{"formula": "silicon", "case": "arsenic substitutional", "expt.": "Si (Fd-3m): defect level below the conduction band = 0.05 eV (for As, donor, substitutional), defect level below the conduction band = 53.7 meV (for As, donor, substitutional)", "xc": "r2SCAN with HSE06 band edges + a hydrogenic model with r2SCAN's band mass", "remark": "this method missed its lab check", "transition level ε(+1/0) measured from the VBM [eV]": 1.11, "donor ionization energy (+1/0) [eV]": 0.03}
{"formula": "gas-phase dissociative electron attachment e⁻ + Si(OH)3(OMe) → Si(OH)3⁻ + OCH3", "xc": "B2GP-PLYP-D3(BJ)//ωB97X-D3(BJ)", "remark": "not checked against measurements", "0 K thermochemical limit for the reaction [eV]": 4.05}